{"formula": "Mg4RuAg3", "sg": "P4/mmm", "xc": "PET-OMat-S (machine-learned potential)", "remark": "without LO-TO splitting", "maximum zone-center phonon frequency (no LO-TO splitting) [cm^-1]": 282}
{"formula": "C22H14N2", "sg": "#14", "case": "at 2 GPa", "xc": "HSE06+D3(BJ)", "remark": "without LO-TO splitting", "maximum zone-center phonon frequency (no LO-TO splitting) [cm^-1]": 3603}
{"formula": "Y2ZnSi", "sg": "#123", "xc": "r²SCAN", "remark": "without LO-TO splitting", "maximum zone-center phonon frequency (no LO-TO splitting) [cm^-1]": 253}
{"formula": "K2SrCdSb2", "sg": "#115", "xc": "PBEsol", "remark": "without LO-TO splitting", "maximum zone-center phonon frequency (no LO-TO splitting) [cm^-1]": 167}
{"formula": "Ge4Si7C", "sg": "#6", "xc": "PET-OMAD-S (machine-learned potential)", "remark": "without LO-TO splitting", "maximum zone-center phonon frequency (no LO-TO splitting) [cm^-1]": 685}
{"formula": "Ta5Hf2", "sg": "#139", "xc": "PET-OMAD-S (machine-learned potential)", "remark": "without LO-TO splitting", "maximum zone-center phonon frequency (no LO-TO splitting) [cm^-1]": 158}
{"formula": "CoRh4Ni2Cu", "sg": "#99", "xc": "PBEsol", "remark": "without LO-TO splitting", "maximum zone-center phonon frequency (no LO-TO splitting) [cm^-1]": 271}
{"formula": "Ru6Al5Si", "sg": "Cmmm", "xc": "PBEsol", "remark": "without LO-TO splitting", "maximum zone-center phonon frequency (no LO-TO splitting) [cm^-1]": 362}
{"formula": "InAl3PBi3", "sg": "#25", "xc": "PET-OMAD-S (machine-learned potential)", "remark": "without LO-TO splitting", "maximum zone-center phonon frequency (no LO-TO splitting) [cm^-1]": 366}
{"formula": "VPtGa", "sg": "#194", "xc": "PET-OMat-S (machine-learned potential)", "remark": "not the ground state; without LO-TO splitting", "maximum zone-center phonon frequency (no LO-TO splitting) [cm^-1]": 225}
{"formula": "Na2CdSTe", "sg": "#156", "xc": "PBEsol+D3", "remark": "without LO-TO splitting", "maximum zone-center phonon frequency (no LO-TO splitting) [cm^-1]": 273}
{"formula": "Au8In", "sg": "I4/mmm", "xc": "PET-OMat-S (machine-learned potential)", "remark": "without LO-TO splitting", "maximum zone-center phonon frequency (no LO-TO splitting) [cm^-1]": 124}
{"formula": "Hf5Mn4Cu", "sg": "#123", "xc": "r²SCAN", "remark": "doubtful; without LO-TO splitting", "maximum zone-center phonon frequency (no LO-TO splitting) [cm^-1]": 181}
{"formula": "BaCrMoO6", "sg": "Cm", "xc": "MACE-MPA-0 (machine-learned potential)", "remark": "doubtful: it relaxed to a cell whose proportions differ from the given one's by over 8%; without LO-TO splitting", "maximum zone-center phonon frequency (no LO-TO splitting) [cm^-1]": 882}
{"formula": "NaAlS2", "sg": "R3m", "xc": "LDA", "remark": "without LO-TO splitting", "maximum zone-center phonon frequency (no LO-TO splitting) [cm^-1]": 449}
{"formula": "Ba2NCl", "sg": "#166", "xc": "vdW-DF2", "remark": "without LO-TO splitting", "maximum zone-center phonon frequency (no LO-TO splitting) [cm^-1]": 348}
{"formula": "Co4RhVS8", "sg": "#160", "xc": "PET-OMat-S (machine-learned potential)", "remark": "without LO-TO splitting", "maximum zone-center phonon frequency (no LO-TO splitting) [cm^-1]": 511}
{"formula": "HfZrIr2Co2Tl2", "sg": "#115", "xc": "PBEsol", "remark": "without LO-TO splitting", "maximum zone-center phonon frequency (no LO-TO splitting) [cm^-1]": 200}
{"formula": "Hf2Ir2Co2InPb", "sg": "#115", "xc": "PET-OMat-S (machine-learned potential)", "remark": "without LO-TO splitting", "maximum zone-center phonon frequency (no LO-TO splitting) [cm^-1]": 178}
{"formula": "U3Os2NiAl3", "sg": "#189", "xc": "MACE-MPA-0 (machine-learned potential)", "remark": "without LO-TO splitting", "maximum zone-center phonon frequency (no LO-TO splitting) [cm^-1]": 325}
{"formula": "ZrB2C", "sg": "#166", "case": "on the lattice of UB2C", "xc": "r²SCAN", "remark": "without LO-TO splitting", "maximum zone-center phonon frequency (no LO-TO splitting) [cm^-1]": 1226}
{"formula": "ZrPt5Ag2", "sg": "I4/mmm", "xc": "HSE06", "remark": "without LO-TO splitting", "maximum zone-center phonon frequency (no LO-TO splitting) [cm^-1]": 194}
{"formula": "ordered Cs0.75K0.25F", "sg": "#160", "xc": "SevenNet-l3i5 (machine-learned potential)", "remark": "without LO-TO splitting", "maximum zone-center phonon frequency (no LO-TO splitting) [cm^-1]": 148}
{"formula": "TiIr2Ge", "sg": "#225", "xc": "vdW-DF2", "remark": "without LO-TO splitting", "maximum zone-center phonon frequency (no LO-TO splitting) [cm^-1]": 165}